DFT results

1. trigonal SrMgHg2In2 (P-3m1): PBEsol average volume per atom 25.4 Å³ per atom
2. cubic Rb3MnH6 (Fm-3m): PET-OMat-S (machine-learned potential) min. optical phonon freq. at Γ (imag. as negative) 67.88 cm^-1
3. Ti2VSi3 (Amm2), +0.5% biaxial strain in the (010) plane: AM05 density of electronic states g(E) within roughly 0.2 eV on either side of the Fermi level 0.645 states/eV per atom, E_strain 0.475 meV atom⁻¹, mean in-plane normal stress in the tension-positive convention 1.148 GPa
4. tetragonal carborundum (I-4): r2SCAN VRH shear modulus G 164.5 GPa, Young's modulus (Voigt–Reuss–Hill average) 386.6 GPa, C11 385.4 GPa, C12 79.64 GPa, C13 114.8 GPa [observed: SiC (hexagonal (α)): shear modulus 192 GPa (ceramic, 293 K, high purity, hot-pressed powder); SiC (phase not stated): Young's modulus 400 GPa (fibre)]
5. tetragonal CrRhAu (P4/nmm): MACE-MPA-0 (machine-learned potential) (remark: not the ground state) formation energy 0.08 eV per atom
6. orthorhombic Ru3Ni (Pmm2), -1.5% (001) biaxial strain: WC density of electronic states g(E) within roughly 0.2 eV on either side of the Fermi level 1.032 states/eV per atom, mean Fermi velocity ⟨v_F⟩ 3.383 10⁵ m/s
7. rhombohedral In5Al2As3Sb4 (R3m): r2SCAN average volume per atom 30.6 Å³ per atom
8. MnPt2Co3 (C2/m), +1.5% uniaxial strain along [010], other dimensions held: HSE06 (remark: doubtful: the cell isn't fully relaxed) magnetization M 1.87 μB/atom
9. monoclinic CsHTe (P21/m): PBEsol+D4 m_e* 0.64 mₑ
10. monoclinic TiZr2S5Se (Cm), -0.75% (001) biaxial strain: r2SCAN+D3(BJ) largest S–ligand distance in the first coordination shell 2.574 Å, ε_⊥ (normal to the (001) plane) 0.522 %
11. trigonal MgZn2SeTe2 (P3m1): TASK m_e* 0.19 mₑ
12. NaBiS2 (R-3m), started as P-3m1: LDA energy per atom referenced to the R-3m structure 0.33 meV atom⁻¹
13. orthorhombic Cs2CuMnI5Cl (Fmm2), 120° spiral spin structure: HSE06 magnetization M 0.00 μB/atom
14. rhombohedral Sn5GeN8 (R-3m): WC theoretical smallest valence-to-conduction band gap at the same k-point 0.284 eV
15. wurtzite aluminium arsenide (P63mc), uniaxial strain ε = +1% along [0001]: rVV10 theoretical smallest valence-to-conduction band gap at the same k-point 1.423 eV [observed: unstrained AlAs (F-43m): smallest direct gap 2.9 eV (300 K)]
16. monoclinic BaCF (C2/m): HSE06 formation energy -2.04 eV per atom